{"formula": "AsNaSeTe", "sg": "#156", "xc": "PBEsol", "mean atomic volume [Å³/atom]": 33.0}
{"formula": "ordered TiNCl0.5Br0.5", "sg": "#25", "xc": "PBE+D3(BJ)", "Voigt–Reuss–Hill shear modulus [GPa]": 34.75, "VRH Young's modulus [GPa]": 83.72}
{"formula": "ferroelectric LiTaO3", "sg": "R3c", "case": "-0.5% biaxial strain in the (0001) plane", "xc": "PBE", "remark": "doubtful", "hole effective mass (harmonic mean over directions) [m0]": 1.865}
{"formula": "SrPbTi2O6", "sg": "P4/mmm", "xc": "r2SCAN", "computed E_g [eV]": 2.30, "observed": "Pb0.5Sr0.5TiO3 (alloy): optical gap 3.55 eV (film)"}
{"formula": "Be3AlPBi2", "sg": "P-6m2", "case": "at 2 GPa", "xc": "PBE", "density of electronic states g(E) within roughly 0.2 eV on either side of the Fermi level [states/eV per atom]": 0.237}
{"formula": "BiSbTe3", "sg": "#12", "xc": "LDA", "remark": "doubtful", "density of electronic states g(E) within roughly 0.2 eV on either side of the Fermi level [states/eV per atom]": 0.060}
{"formula": "O8Ti2VW", "sg": "#6", "xc": "PBEsol", "magnetic moment per atom [μB/atom]": 0.17}
{"formula": "ordered In0.5Al0.5N", "sg": "#156", "case": "-1% (10-10) biaxial strain", "xc": "HSE06@PBE", "computed E_g [eV]": 2.10, "observed": "In0.5Al0.5N (alloy, wurtzite, P63mc): optical gap 2.56 eV (film, sputtered on sapphire, degenerate n-type 10^20-10^21 cm-3, Burstein-Moss shifted)"}